| compound | symmetry | case | functional | remark | result |
|---|---|---|---|---|---|
| triclinic NbTe₂Br₂ | P1̄ | biaxially strained by +4.5% in the (001) plane, cell otherwise fixed | rVV10 | - | lowest optical phonon frequency at Γ (imaginary shown as negative) 44.28 cm⁻¹ |
| Na2Mg2SbAs | P4mm | 1 + 1 superlattice | GGA-PBEsol | doubtful | average high-frequency dielectric constant 9.441; directionally averaged long-wavelength refractive index 3.073 |
| trigonal MoTaC₂ | P3m1 | - | r²SCAN | - | DOS within ~0.2 eV of EF 0.422 states/eV per atom |
| orthorhombic K₃AlP₂ | Ibam | biaxially strained by +2.4% in the (001) plane, cell otherwise fixed | DSH | - | computed bandgap 1.83 eV |
| SrMg2Bi2 | I4/mmm | - | r²SCAN | - | mean atomic volume 31.0 Å^3/atom |
| Zr2Ag3 | I4/mmm | - | SevenNet-0 (machine-learned potential) | - | elastic constant C11 96.68 GPa; elastic constant C12 111.1 GPa; elastic constant C13 93.26 GPa; elastic constant C33 116.0 GPa; elastic constant C44 36.07 GPa |
| rhombohedral Li₂CdSnBr₆ | R3 | biaxially strained by +1.5% in the (101̄0) plane, cell otherwise fixed | MACE-MPA-0 (machine-learned potential) | - | total energy per atom referenced to zero strain 2.070 meV atom⁻¹; average in-plane stress (tensile positive) 0.733 GPa |
| rhombohedral ScInN₂ | R3̄m | (0001) plane strained biaxially by +1.6% | DD-RSH-CAM | - | computed smallest direct gap 3.190 eV |
| monoclinic Sr₂Ca₂IBr₇ | Cm | - | r2SCAN+D3(BJ) | - | mean atomic volume 36.1 Å^3/atom |
| rhombohedral In₆GaAlSb₈ | R3m | - | GGA-PBEsol | - | GH 22.01 GPa; polycrystalline Young's modulus (Hill) 56.69 GPa; elastic constant C11 77.29 GPa; elastic constant C12 30.26 GPa; elastic constant C13 25.44 GPa; elastic constant C33 84.13 GPa |
| tetragonal TaTiNb₄Si₄ | P4/m | (001) plane strained biaxially by -0.5% | SevenNet-0 (machine-learned potential) | - | mean atomic volume 15.9 Å^3/atom |
| K2BaSrSb2 | P-4m2 | - | r²SCAN | - | E_f -0.95 eV per atom |
| Mg4PdAl | I422 | - | r²SCAN | - | computed bandgap 0.00 eV |
| orthorhombic Zn₂ScNO₂ | Cmc2₁ | lattice fixed to that of Zn₂GaNO₂ | GGA-PBEsol | without LO-TO splitting | highest phonon wavenumber at q = 0 (without LO–TO splitting) 656 cm⁻¹ |
| triclinic Mg₅CdS₂Se₄ | P1 | - | TASK | - | electron band mass 0.31 m_e |
| rhombohedral In₃Al₂P₄N | R3m | - | GGA-PBEsol | without LO-TO splitting | highest phonon wavenumber at q = 0 (without LO–TO splitting) 685 cm⁻¹ |
| orthorhombic Cs₂KRbAu₄Se₄ | Imm2 | - | HSE06 | - | computed bandgap 2.54 eV |
| monoclinic CsHBrI | Pm | - | G0W0+BSE | - | binding energy Eb of the lowest-energy direct exciton 1.072 eV; lowest bright exciton energy 5.416 eV; RI at 589 nm (incl. excitons) 1.746 |
| monoclinic CuZnScSe₃ | Cm | - | HSE06 | doubtful | directional harmonic mean hole mass ⟨1/mh*⟩⁻¹ 0.947 m_e |
| tetragonal Cs₄OBrI | I4mm | - | r2SCAN+D3(BJ)-ATM | - | lowest optical phonon frequency at Γ (imaginary shown as negative) 20.20 cm⁻¹ |
| orthorhombic Al₂Sn₂Se₃S | Fmm2 | - | PET-OMat-S (machine-learned potential) | - | lowest optical phonon frequency at Γ (imaginary shown as negative) 42.69 cm⁻¹ |
| tetragonal Sr₂Si₃Al₅ | P4̄m2 | lattice fixed to that of Sr₂Ga₃Al₅ | r²SCAN | doubtful | DOS within ~0.2 eV of EF 0.369 states/eV per atom |
| trigonal Mg₃Cu₂ | P3̄m1 | - | SCAN | - | DOS within ~0.2 eV of EF 0.442 states/eV per atom |
| rhombohedral MgCN₂ | R3̄m | (112̄0) plane strained biaxially by +0.5% | GGA-PBEsol | - | total energy per atom referenced to zero strain 0.394 meV atom⁻¹; average in-plane stress (tensile positive) 1.415 GPa |